First-principles data

According to HSE, half-Heusler TiPtGe (space group F-43m) has a theoretical E_g (direct) of 2.562 eV. At the HLE16 level, LaAgO3 (space group Ama2, No. 40) (fixed LaCuO3 cell) shows a theoretical E_g (direct) of 1.353 eV. According to PBE0-1/3, Al3BN2P2 (space group P-4m2, No. 115) (P = 8 GPa) has a theoretical E_g (direct) of 2.400 eV. According to r²SCAN0, ordered Al0.75In0.25As (space group P-43m, No. 215) (P = 1.5 GPa) has a theoretical E_g (direct) of 3.012 eV. At the evGW@r²SCAN level, ordered Hg0.5Zn0.5Se (space group Cm, No. 8) (P = 2 GPa) shows a theoretical E_g (direct) of 0.999 eV. At the HSE level, K2GaInO4 (space group P2/m) shows a theoretical E_g (direct) of 4.209 eV. According to r²SCAN, Na2MoO2S2 (space group C2/c, No. 15) has a theoretical E_g (direct) of 2.219 eV. According to HSE, ScAlN2 (space group C2/m) has a theoretical E_g (direct) of 3.541 eV. At the r²SCAN+D3(BJ) level, AsFCl2 (space group Cm, No. 8) (P = 4.5 GPa) shows a theoretical E_g (direct) of 3.739 eV. According to DD-RSH-CAM, ReO3-type CaZrF6 (under biaxial strain of +1.6% in the (001) plane) has a theoretical E_g (direct) of 14.32 eV. At the HSE level, Ba2GeSe4 (space group P21/m, No. 11) shows a theoretical E_g (direct) of 2.425 eV. At the HISS level, InSb3STe5 (space group Pm, No. 6) (fixed BiSb3STe5 cell) shows a theoretical E_g (direct) of 0.993 eV. At the HSE level, Ag2PbTiS2Se2 (space group C2, No. 5) (fixed Ag2PbSnS2Se2 cell) shows a theoretical E_g (direct) of 1.759 eV. According to r²SCAN+SOC, Sc3AsS2Se4 (space group Cm) has a theoretical E_g (direct) of 1.178 eV. According to sX-LDA, MgCN2 (space group R-3m) (-2.4% uniaxial strain along [11-20], other dimensions held) has a theoretical E_g (direct) of 5.224 eV. According to M06-SX, Mg5ZnO6 (space group R32) (+1% biaxial strain in the (0001) plane, other dimensions held) has a theoretical E_g (direct) of 4.701 eV.